r²SCAN predicts that Si substituting for P in Al8PAs7 [R3] (1 in 4) has a computed largest E_g near the Fermi energy of 0.685 eV and a computed HOMO-LUMO energy gap ΔE_HL of 0.000 eV. GGA-PBEsol gives a (110)-oriented film of Pd1 Pt1 Sc1 Zr1 (thickness of about 9 Å, with substitution of the outermost Pd by Ag) a DOS near E_F (about ±0.2 eV) of 0.937 states/eV per atom. rVV10 gives a freestanding sheet of Hf1 Pt2 S2 Se4 [C2/m, #12] (1L) a hole eff. mass (directional harmonic avg.) of 0.855 m₀. GGA-PBEsol gives the point defect N_O (site 3 of 8) in O8 Se1 Ti3 [P1, #1] (sublattice concentration 1/24) a total magnetization of the cell of 1 μB and a largest atomic spin magnetic moment of 0.557 μB. OFR2 predicts that Ge3 Sb2 Se3 Te3 [Cm, #8] has a DOS near E_F (about ±0.4 eV) of 0.240 states/eV per atom. HSE06 gives Ba1 Mg11 Zn1 [P-1, #2] a DOS near E_F (about ±0.4 eV) of 0.392 states/eV per atom. HSE06 predicts that the (100) surface of YCo2Ge2 [I4/mmm] (7.8 Å film) has a work function of 4.32 eV. LDA gives Ni4 Ti3 [R-3, #148] a DOS near E_F (about ±0.4 eV) of 0.935 states/eV per atom. r²SCAN predicts that BaNiGe2 [R-3m] has a unit cell dimension a of 4.082 Å, a c of 18.32 Å, a ρ_calc of 6.433 g/cm³, a mean distance to the closest neighbouring atom of 2.677 Å and a smallest interatomic separation of 2.465 Å. r²SCAN gives the point defect As_Po (6-fold site) in Po3 Ra1 [P4/mbm, #127] (sublattice concentration 1/24) a unit cell dimension a of 8.451 Å, a c of 4.486 Å, a mean dopant–neighbour distance over the 2 closest atoms of 2.782 Å and a per-atom volume change ΔV/V_0 of -0.760 %. HSE06 predicts that the (110) Al3 Fe2 Ir1 surface [P4/mmm, #123] (8.2 Å thick film) (remark: doubtful) has a work function of 4.71 eV. GGA-PBEsol gives the point defect Ag_Y in fergusonite YNbO4 [C2/c, #15] (sublattice concentration 1/8) an energy of substitution of 11.59 eV. LDA gives Bi substituting for Te in NaGaTe2 [I-42d] (1 in 16) (remark: doubtful: it includes the strain energy of another functional's geometry) an energy of substitution of 1.74 eV. PET-OMat-S (machine-learned potential) gives Te1 Y5 [P4/mmm, #123] a formation enthalpy of -0.37 eV/atom. evGW0@PBEsol gives Sc2CrO6 [I-42m] an energy at which optical absorption first reaches 10 per micrometre of 4.889 eV, a 589 nm reflectivity of 14.00 %, a refractive index at 589 nm of 2.196, an extinction coefficient k at 589 nm of 0.000, a refractive index at 193 nm of 2.463 and an extinction coefficient k at 193 nm of 0.931. GGA-PBEsol gives the (100) Cu1 Ga1 Pd1 surface [I4mm, #107] (7.7 Å thick film) a DOS near E_F (about ±0.2 eV) of 0.501 states/eV per atom. PBEsol+DMFT predicts that Co3 Cu2 Ni1 [P-6m2, #187] has a computed E_gap of 0.00 eV. GGA-PBEsol predicts that the (001) Ag1 Mg2 Sr1 surface [Cmcm, #63] (8.4 Å thick film) has a surface energy per unit area of 0.80 J m⁻². GGA-PBEsol gives the neutral point defect V_Ta (next to 8 Ta) in Ta5 Ti2 [I4/mmm, #139] (supercell of 35 atoms, under tantalum-rich conditions) a formation energy of 3.00 eV. PET-OMAD-S (machine-learned potential) predicts that the (010) As1 Pt2 Sn1 Sr1 surface [P2_1/m, #11] (8.9 Å thick film) has a surface energy per unit area of 0.69 J m⁻². SOGGA gives Ag14 Ga1 Sn1 [Amm2, #38] a DOS near E_F (about ±0.4 eV) of 0.287 states/eV per atom. GGA-PBEsol predicts that a neutral Ga vacancy (next to 1 N) in Ga3N2P [P3m1] (24-atom cell) has a DOS near E_F (about ±0.4 eV) of 0.172 states/eV per atom. GGA-PBEsol predicts that the (100) Fe1 O1 Pd1 Te1 surface [P4/nmm, #129] (5.8 Å thick film) has a total magnetic moment per atom of 0.80 Bohr magnetons per atom. r²SCAN gives the (010) Ba1 Pb4 Se5 surface [Immm, #71] (12.4 Å thick film) a computed smallest direct gap of 1.503 eV.